DFT results

Within r2SCAN+rVV10, Mn$_{2}$Tl$_{3}$Se$_{4}$ (C2/c) is found to have a net magnetization of 0.0 μB per atom.
Nb$_{6}$C$_{5}$ (P3$_{1}$12) was studied in r²SCAN, where its shear elastic modulus equals 170 GPa, its Young's modulus E equals 415 GPa, its Poisson's ratio equals 0.22, its crystal density equals 7.62 g/cc, its incompressibility K equals 249 GPa and its universal anisotropy factor A$_{U}$ equals 0.11.